compound; case; method; remark; relative energy with respect to the ferroelectric Pca2_1 film [meV per formula unit]
vacancy-compensated Be-doped Pca2₁ Hf0.5Zr0.5O2, Be on 3.12% of cation sites and vacancies on 1.56% of O sites; epitaxial constraint: polar phase (111), biaxial strain 0%, orientation of lowest energy for this phase, 1 SQS, Zr16Hf15BeO63; r²SCAN+rVV10; not checked against measurements; 0.0
HfO2 + 12.5 at.% Y (cation basis), orthorhombic Pbca, antipolar, with 3.12% of O sites empty to balance the dopant charge; epitaxial constraint: polar phase (001), biaxial strain 0%, orientation of lowest energy for this phase, 1 SQS, Hf28Y4O62; LDA; not checked against measurements; -2.3
polar orthorhombic (Pca21) Hf0.5Zr0.5O2; clamped to the polar phase's (101) plane at -3% biaxial strain, in its own lowest orientation, one quasi-random Hf16Zr16O64 cell; r²SCAN; not checked against measurements; 0.0
Pca2₁ HfO2; coherent with the (101) plane of the polar phase at +3% biaxial strain, in its own most stable orientation; PBEsol; not checked against measurements; 0.0
t-phase HfO2 (P42/nmc) with 6.25% Lu (cation-site basis) and 1.56% compensating O vacancies (O-site basis); epitaxial constraint: polar phase (001), biaxial strain -2%, orientation of lowest energy for this phase, 1 SQS, Hf30Lu2O63; LDA; the same calculation in r2SCAN+rVV10 missed its lab check; 22.3
HfO2 + 12.5 at.% Sc (cation basis), orthorhombic Pbca, antipolar, with 3.12% of O sites empty to balance the dopant charge; epitaxial constraint: polar phase (001), biaxial strain -2%, orientation of lowest energy for this phase, 1 SQS, Hf28Sc4O62; r²SCAN+rVV10; not checked against measurements; -44.1
antipolar orthorhombic (Pbca) HfO2 with Nd on 6.25% of the cation sites and compensating vacancies on 1.56% of the O sites; clamped to the polar phase's (111) plane at -2% biaxial strain, in its own lowest orientation, one quasi-random Hf30Nd2O63 cell; HSE06 on r²SCAN+rVV10 geometries; not checked against measurements; -1.3
tetragonal (P42/nmc) HfO2 with Be on 3.12% of the cation sites and compensating vacancies on 1.56% of the O sites; clamped to the polar phase's (001) plane at 0% biaxial strain, in its own lowest orientation, one quasi-random Hf31BeO63 cell; r²SCAN; "the same calculation in r2SCAN+rVV10 missed its lab check; the tetragonal cell is distorted, and is tetragonal only on average"; 35.7
monoclinic (P21/c) ZrO2 with Ga on 6.25% of the cation sites and compensating vacancies on 1.56% of the O sites; clamped to the polar phase's (001) plane at 0% biaxial strain, in its own lowest orientation, one quasi-random Zr30Ga2O63 cell; HSE06 on r²SCAN+rVV10 geometries; not checked against measurements; -44.1
t-phase ZrO2 (P42/nmc) with 6.25% Lu (cation-site basis) and 1.56% compensating O vacancies (O-site basis); epitaxial constraint: polar phase (001), biaxial strain -2%, orientation of lowest energy for this phase, 1 SQS, Zr30Lu2O63; HSE06 on r²SCAN+rVV10 geometries; the same calculation in r2SCAN+rVV10 missed its lab check; -3.8
tetragonal (P42/nmc) ZrO2; clamped to the polar phase's (101) plane at -1% biaxial strain, in its own lowest orientation; PBEsol; the same calculation in r2SCAN+rVV10 missed its lab check; 27.0
monoclinic P21/c Hf0.5Zr0.5O2 with uncompensated V_O on 3.12% of the O sites; epitaxial constraint: polar phase (111), biaxial strain 0%, orientation of lowest energy for this phase, 1 SQS, Hf16Zr16O62; HSE06 on r²SCAN+rVV10 geometries; "not checked against measurements; the monoclinic phase is strongly distorted"; 21.1
vacancy-compensated Gd-doped Pca2₁ HfO2, Gd on 6.25% of cation sites and vacancies on 1.56% of O sites; epitaxial constraint: polar phase (001), biaxial strain +1%, orientation of lowest energy for this phase, 1 SQS, Hf30Gd2O63; PBEsol; not checked against measurements; -5.3
non-polar orthorhombic (Pbcn) HfO2 with Ce on 12.5% of the cation sites; clamped to the polar phase's (111) plane at +2% biaxial strain, in its own lowest orientation, one quasi-random Hf28Ce4O64 cell; HSE06 on r²SCAN+rVV10 geometries; not checked against measurements; 1.9
t-phase ZrO2 (P42/nmc) with 6.25% Mg (cation-site basis) and 3.12% compensating O vacancies (O-site basis); epitaxial constraint: polar phase (111), biaxial strain 0%, orientation of lowest energy for this phase, 1 SQS, Zr30Mg2O62; r²SCAN; the same calculation in r2SCAN+rVV10 missed its lab check; -7.1
vacancy-compensated Ca-doped Pca2₁ Hf0.5Zr0.5O2, Ca on 6.25% of cation sites and vacancies on 3.12% of O sites; epitaxial constraint: polar phase (111), biaxial strain -2%, orientation of lowest energy for this phase, 1 SQS, Hf15Zr15Ca2O62; LDA; not checked against measurements; 0.0
t-phase Hf0.5Zr0.5O2 (P42/nmc) with 12.5% La (cation-site basis) and 3.12% compensating O vacancies (O-site basis); epitaxial constraint: polar phase (001), biaxial strain 0%, orientation of lowest energy for this phase, 1 SQS, Hf14Zr14La4O62; LDA; "the same calculation in r2SCAN+rVV10 missed its lab check; the tetragonal cell is distorted, and is tetragonal only on average"; -28.0
antipolar Pbca phase of Hf0.5Zr0.5O2 with 12.5% Ti substitution on the cation sublattice; epitaxial constraint: polar phase (111), biaxial strain -2%, orientation of lowest energy for this phase, 1 SQS, Hf14Zr14Ti4O64; LDA; not checked against measurements; -18.6
antipolar orthorhombic (Pbca) Hf0.5Zr0.5O2 with Y on 12.5% of the cation sites and compensating vacancies on 3.12% of the O sites; clamped to the polar phase's (111) plane at +2% biaxial strain, in its own lowest orientation, one quasi-random Hf14Zr14Y4O62 cell; PBEsol; "not checked against measurements; the polar phase is strongly distorted"; -7.6
HfO2:Ti (6.25 cat%) in the monoclinic P21/c phase; epitaxial constraint: polar phase (111), biaxial strain -2%, orientation of lowest energy for this phase, 1 SQS, Hf30Ti2O64; PBEsol; "not checked against measurements; the monoclinic phase is strongly distorted"; -10.5
vacancy-compensated Sc-doped Pca2₁ HfO2, Sc on 6.25% of cation sites and vacancies on 1.56% of O sites; epitaxial constraint: polar phase (111), biaxial strain +2%, orientation of lowest energy for this phase, 1 SQS, Hf30Sc2O63; PBEsol; not checked against measurements; 0.0
t-phase HfO2 (P42/nmc) with 6.25% Y (cation-site basis) and 1.56% compensating O vacancies (O-site basis); epitaxial constraint: polar phase (001), biaxial strain -2%, orientation of lowest energy for this phase, 1 SQS, Hf30Y2O63; PBEsol; the same calculation in r2SCAN+rVV10 missed its lab check; 29.7
polar orthorhombic (Pca21) HfO2 with La on 6.25% of the cation sites and compensating vacancies on 1.56% of the O sites; clamped to the polar phase's (001) plane at +1% biaxial strain, in its own lowest orientation, one quasi-random Hf30La2O63 cell; r²SCAN+rVV10; not checked against measurements; -5.7
monoclinic P21/c HfO2 with 6.25% cation-site Ba doping and 3.12% of O sites vacant for charge compensation; epitaxial constraint: polar phase (111), biaxial strain +2%, orientation of lowest energy for this phase, 1 SQS, Hf30Ba2O62; r²SCAN+rVV10; "not checked against measurements; the monoclinic phase is strongly distorted"; 29.7